LAK + Boltzmann transport gives CsCl-type IrAl(110) with one surface Ir vacancy per cell (101 Å² surface cell) (remark: the same calculation in r2SCAN missed its lab check on pure metals; a wider cell would probably scatter more) a 1 - p (0 for a specular surface) of 0.394, a Δρ·d per surface, thick-film limit, averaged over current directions of 19.25 μΩ cm nm, a dρ/d(1/t) per surface in the thick-film limit, J ∥ [001] of 9.43 μΩ cm nm, a dρ/d(1/t) per surface in the thick-film limit, J ∥ [1-10] of 29.37 μΩ cm nm, a defect cross-section for diffuse scattering of 11.1 Å² and a defect contribution to resistivity times film thickness, relative to the clean surface and normalized to 1 defect/nm² of 5.40 μΩ cm nm. PBEsol + SOC + Boltzmann transport predicts that bcc W(110) under a thin melt-quenched SiO2 layer deposited with about 4 extra O atoms per nm² (layer of 44 atoms per nm², mean of 2 samples, 114 Å² surface cell) (remark: the same calculation in r2SCAN missed its lab check; a learned potential made the layer) has a 1 - p (0 for a specular surface) of 0.654, a Δρ·d per surface, thick-film limit, averaged over current directions of 10.31 μΩ cm nm, a dρ/d(1/t) per surface in the thick-film limit, J ∥ [001] of 12.33 μΩ cm nm and a dρ/d(1/t) per surface in the thick-film limit, J ∥ [1-10] of 8.29 μΩ cm nm. r²SCAN + Boltzmann transport gives Pnma Rh2Si(010) with one adsorbed N atom per cell (80 Å² surface cell) (remark: this method missed its lab check on pure metals; a wider cell would probably scatter more) a 1 - p (0 for a specular surface) of 0.644, a Δρ·d per surface, thick-film limit, averaged over current directions of 15.14 μΩ cm nm, a dρ/d(1/t) per surface in the thick-film limit, J ∥ [100] of 20.03 μΩ cm nm, a dρ/d(1/t) per surface in the thick-film limit, J ∥ [001] of 10.25 μΩ cm nm, a defect cross-section for diffuse scattering of 16.3 Å² and a defect contribution to resistivity times film thickness, relative to the clean surface and normalized to 1 defect/nm² of 3.82 μΩ cm nm. r²SCAN + Boltzmann transport predicts that CsCl-type RhAl(110) with one adsorbed Ta atom per cell (100 Å² surface cell) (remark: this method missed its lab check on pure metals; a wider cell would probably scatter more) has a 1 - p (0 for a specular surface) of 0.324, a Δρ·d per surface, thick-film limit, averaged over current directions of 9.16 μΩ cm nm, a dρ/d(1/t) per surface in the thick-film limit, J ∥ [001] of 11.85 μΩ cm nm, a dρ/d(1/t) per surface in the thick-film limit, J ∥ [1-10] of 6.48 μΩ cm nm, a defect cross-section for diffuse scattering of 22.2 Å² and a defect contribution to resistivity times film thickness, relative to the clean surface and normalized to 1 defect/nm² of 6.29 μΩ cm nm. PBEsol + Boltzmann transport gives Si-terminated fluorite-type CoSi2(111) with one H adatom per surface cell (cut with its top layer 0.77 Å above the next (Co) layer, 147 Å² surface cell) (remark: the same calculation in r2SCAN missed its lab check on pure metals) a 1 - p (0 for a specular surface) of 0.384, a thickness-normalised excess resistivity Δρ·d for one surface of a thick film of 7.14 μΩ cm nm, a defect cross-section for diffuse scattering of 7.3 Å² and a defect contribution to resistivity times film thickness, relative to the clean surface and normalized to 1 defect/nm² of 1.36 μΩ cm nm. LAK + Boltzmann transport gives Al-terminated CsCl-type NiAl(100) roughened by a compact island of about half a monolayer of its own atoms (131 Å² surface cell) (remark: the same calculation in r2SCAN missed its lab check on pure metals) a 1 - p (0 for a specular surface) of 0.860 and a thickness-normalised excess resistivity Δρ·d for one surface of a thick film of 9.71 μΩ cm nm. r²SCAN + Boltzmann transport predicts that Ru(11-20) surface of hcp Ru with one chemisorbed O atom per cell (80 Å² surface cell) (remark: this method missed its lab check) has a 1 - p (0 for a specular surface) of 0.724, a Δρ·d per surface, thick-film limit, averaged over current directions of 5.58 μΩ cm nm, a dρ/d(1/t) per surface in the thick-film limit, J ∥ [0001] of 3.00 μΩ cm nm, a dρ/d(1/t) per surface in the thick-film limit, J ∥ [1-100] of 8.15 μΩ cm nm, a defect cross-section for diffuse scattering of 7.7 Å² and a defect contribution to resistivity times film thickness, relative to the clean surface and normalized to 1 defect/nm² of 0.59 μΩ cm nm. PBEsol + Boltzmann transport gives molybdenum (211) surface (bcc) with one chemisorbed or physisorbed ruthenium atom per cell (146 Å² surface cell) (remark: the same calculation in r2SCAN missed its lab check) a 1 - p (0 for a specular surface) of 0.587, a Δρ·d per surface, thick-film limit, averaged over current directions of 6.54 μΩ cm nm, a dρ/d(1/t) per surface in the thick-film limit, J ∥ [1-1-1] of 5.92 μΩ cm nm, a dρ/d(1/t) per surface in the thick-film limit, J ∥ [01-1] of 7.15 μΩ cm nm, a defect cross-section for diffuse scattering of 23.3 Å² and a defect contribution to resistivity times film thickness, relative to the clean surface and normalized to 1 defect/nm² of 2.60 μΩ cm nm. LAK + Boltzmann transport gives bcc W(100) roughened by a half-monolayer strip of its own atoms between two straight steps (steps about 12.7 Å apart, 80 Å² surface cell) (remark: the same calculation in r2SCAN missed its lab check; the bare face reconstructs in this cell) a 1 - p (0 for a specular surface) of 0.757, a Δρ·d per surface, thick-film limit, averaged over current directions of 17.35 μΩ cm nm, a size-effect resistivity increase × thickness for one surface (thick film, J ∥ [001], J ∥ steps) of 16.92 μΩ cm nm and a per-surface coefficient of the 1/thickness term in thick-film resistivity along [010], across the steps of 17.79 μΩ cm nm. r²SCAN + Boltzmann transport gives fcc Ir(100) with 14.4 O atoms per nm², deposited at random and annealed (mean of 2 samples, 118 Å² surface cell) (remark: this method missed its lab check) a 1 - p (0 for a specular surface) of 0.772 and a thickness-normalised excess resistivity Δρ·d for one surface of a thick film of 5.72 μΩ cm nm. PBEsol + SOC + Boltzmann transport gives CsCl-type IrAl(110) capped with a thin melt-quenched Si3N4 layer (layer of 47 atoms per nm², mean of 2 samples, 101 Å² surface cell) (remark: the same calculation in r2SCAN missed its lab check on pure metals; a learned potential made the layer; a wider cell would probably scatter more) a 1 - p (0 for a specular surface) of 0.426, a Δρ·d per surface, thick-film limit, averaged over current directions of 18.51 μΩ cm nm, a dρ/d(1/t) per surface in the thick-film limit, J ∥ [001] of 14.62 μΩ cm nm and a dρ/d(1/t) per surface in the thick-film limit, J ∥ [1-10] of 22.26 μΩ cm nm. PBEsol + Boltzmann transport gives fcc Cu(111) roughened by a compact island of about half a monolayer of its own atoms (89 Å² surface cell) (remark: the same calculation in r2SCAN missed its lab check) a 1 - p (0 for a specular surface) of 0.559 and a thickness-normalised excess resistivity Δρ·d for one surface of a thick film of 6.46 μΩ cm nm. LAK + Boltzmann transport gives thin melt-quenched SiC liner on bcc Mo(110) (layer of 45 atoms per nm², mean of 2 samples, 112 Å² surface cell) (remark: the same calculation in r2SCAN missed its lab check; a learned potential made the layer) a 1 - p (0 for a specular surface) of 0.734, a Δρ·d per surface, thick-film limit, averaged over current directions of 7.99 μΩ cm nm, a dρ/d(1/t) per surface in the thick-film limit, J ∥ [001] of 9.87 μΩ cm nm and a dρ/d(1/t) per surface in the thick-film limit, J ∥ [1-10] of 6.11 μΩ cm nm. r²SCAN + Boltzmann transport gives Al-terminated θ-CuAl2(110) with 8.0 H atoms per nm², deposited at random and annealed (mean of 2 samples, cut with its top layer 1.35 Å above the next (Al) layer, termination variant 1, 163 Å² surface cell) (remark: this method missed its lab check on pure metals) a 1 - p (0 for a specular surface) of 0.806, a Δρ·d per surface, thick-film limit, averaged over current directions of 10.55 μΩ cm nm, a dρ/d(1/t) per surface in the thick-film limit, J ∥ [001] of 9.74 μΩ cm nm and a dρ/d(1/t) per surface in the thick-film limit, J ∥ [1-10] of 11.36 μΩ cm nm. PBEsol + Boltzmann transport predicts that Al-terminated D513 Ni2Al3(0001) with a flat, clean surface (cut with its top layer 1.44 Å above the next (Al) layer, primitive surface cell) (remark: the same calculation in r2SCAN missed its lab check on pure metals) has a 1 - p (0 for a specular surface) of 0.079, a thickness-normalised excess resistivity Δρ·d for one surface of a thick film of 1.42 μΩ cm nm, a pre-relaxation diffuseness 1 - p of electron scattering (0 if perfectly specular) of 0.077 and a surface-scattering contribution to the resistivity–thickness product per surface, thick-film limit, for fully diffuse scattering (p = 0) of 18.03 μΩ cm nm. LAK + Boltzmann transport gives fluorite PtAl2(110) with one adsorbed H atom per cell (148 Å² surface cell) (remark: the same calculation in r2SCAN missed its lab check on pure metals) a 1 - p (0 for a specular surface) of 0.481, a Δρ·d per surface, thick-film limit, averaged over current directions of 7.00 μΩ cm nm, a dρ/d(1/t) per surface in the thick-film limit, J ∥ [1-10] of 6.10 μΩ cm nm, a dρ/d(1/t) per surface in the thick-film limit, J ∥ [001] of 7.89 μΩ cm nm, a defect cross-section for diffuse scattering of 18.5 Å² and a defect contribution to resistivity times film thickness, relative to the clean surface and normalized to 1 defect/nm² of 2.69 μΩ cm nm. r²SCAN + Boltzmann transport gives Al-terminated C2/m CuAl(001) with 15.8 O atoms per nm², deposited at random and annealed (mean of 2 samples, cut with its top layer 0.22 Å above the next (Al) layer, termination variant 1, 146 Å² surface cell, cell with β = 125°) (remark: this method missed its lab check on pure metals; the bare face reconstructs in this cell) a 1 - p (0 for a specular surface) of 0.577, a Δρ·d per surface, thick-film limit, averaged over current directions of 13.54 μΩ cm nm, a dρ/d(1/t) per surface in the thick-film limit, J ∥ [010] of 9.56 μΩ cm nm and a dρ/d(1/t) per surface in the thick-film limit, J ∥ [100] of 17.49 μΩ cm nm. r²SCAN + Boltzmann transport predicts that Al-terminated Cmmm Al2Ti(010) with a flat, clean surface (cut with its top layer 1.89 Å above the next (Ti) layer, primitive surface cell, with the a axis shorter than b) (remark: this method missed its lab check on pure metals) has a 1 - p (0 for a specular surface) of 0.061, a Δρ·d per surface, thick-film limit, averaged over current directions of 2.38 μΩ cm nm, a dρ/d(1/t) per surface in the thick-film limit, J ∥ [100] of 2.42 μΩ cm nm, a dρ/d(1/t) per surface in the thick-film limit, J ∥ [001] of 2.30 μΩ cm nm, a pre-relaxation diffuseness 1 - p of electron scattering (0 if perfectly specular) of 0.069 and a surface-scattering contribution to the resistivity–thickness product per surface, thick-film limit, for fully diffuse scattering (p = 0) of 39.13 μΩ cm nm. r²SCAN + Boltzmann transport gives D022 Al3Ti(112) with 8.2 O atoms per nm², deposited at random and annealed (mean of 2 samples, 110 Å² surface cell) (remark: this method missed its lab check on pure metals) a 1 - p (0 for a specular surface) of 0.945, a Δρ·d per surface, thick-film limit, averaged over current directions of 23.86 μΩ cm nm, a dρ/d(1/t) per surface in the thick-film limit, J ∥ [11-1] of 29.40 μΩ cm nm and a dρ/d(1/t) per surface in the thick-film limit, J ∥ [1-10] of 18.33 μΩ cm nm. LAK + Boltzmann transport predicts that Si-terminated C54 TiSi2(111) with a flat, clean surface (cut with its top layer 0.33 Å above the next (Ti) layer, primitive surface cell, with a the shortest axis and c the longest) (remark: the same calculation in r2SCAN missed its lab check on pure metals) has a 1 - p (0 for a specular surface) of 0.477, a Δρ·d per surface, thick-film limit, averaged over current directions of 11.55 μΩ cm nm, a dρ/d(1/t) per surface in the thick-film limit, J ∥ [1-10] of 11.93 μΩ cm nm, an added resistivity times thickness per surface of a thick film (current perpendicular to [1-10]) of 11.17 μΩ cm nm, a pre-relaxation diffuseness 1 - p of electron scattering (0 if perfectly specular) of 0.488 and a surface-scattering contribution to the resistivity–thickness product per surface, thick-film limit, for fully diffuse scattering (p = 0) of 24.23 μΩ cm nm. PBEsol + Boltzmann transport gives Pnma Rh2Si(010) under a thin melt-quenched Al2O3 layer (layer of 50 atoms per nm², mean of 2 samples, 80 Å² surface cell) (remark: the same calculation in r2SCAN missed its lab check on pure metals; a learned potential made the layer; a wider cell would probably scatter more) a 1 - p (0 for a specular surface) of 0.661, a Δρ·d per surface, thick-film limit, averaged over current directions of 15.01 μΩ cm nm, a dρ/d(1/t) per surface in the thick-film limit, J ∥ [100] of 20.13 μΩ cm nm and a dρ/d(1/t) per surface in the thick-film limit, J ∥ [001] of 9.90 μΩ cm nm. LAK + Boltzmann transport predicts that fcc Rh(111) roughened by a half-monolayer strip of its own atoms between two straight steps (steps about 14.0 Å apart, 75 Å² surface cell) (remark: the same calculation in r2SCAN missed its lab check) has a 1 - p (0 for a specular surface) of 0.842, a Δρ·d per surface, thick-film limit, averaged over current directions of 4.36 μΩ cm nm, a size-effect resistivity increase × thickness for one surface (thick film, J ∥ [10-1], J ∥ steps) of 3.88 μΩ cm nm and a per-surface coefficient of the 1/thickness term in thick-film resistivity along [1-21], across the steps of 4.83 μΩ cm nm. r²SCAN + Boltzmann transport predicts that Al3Ir(0001)-Al (P63/mmc), flat clean surface (cut with its top layer 1.32 Å above the next (Al/Ir) layer, primitive surface cell) (remark: this method missed its lab check on pure metals) has a 1 - p (0 for a specular surface) of 0.002, a thickness-normalised excess resistivity Δρ·d for one surface of a thick film of 0.17 μΩ cm nm, a pre-relaxation diffuseness 1 - p of electron scattering (0 if perfectly specular) of 0.003 and a surface-scattering contribution to the resistivity–thickness product per surface, thick-film limit, for fully diffuse scattering (p = 0) of 79.05 μΩ cm nm. LAK + Boltzmann transport predicts that MnP-type PtSi(010) capped with a thin melt-quenched Al2O3 layer (layer of 49 atoms per nm², mean of 2 samples, 134 Å² surface cell) (remark: the same calculation in r2SCAN missed its lab check on pure metals; a learned potential made the layer) has a 1 - p (0 for a specular surface) of 0.843, a Δρ·d per surface, thick-film limit, averaged over current directions of 24.15 μΩ cm nm, a dρ/d(1/t) per surface in the thick-film limit, J ∥ [100] of 22.81 μΩ cm nm and a dρ/d(1/t) per surface in the thick-film limit, J ∥ [001] of 25.48 μΩ cm nm.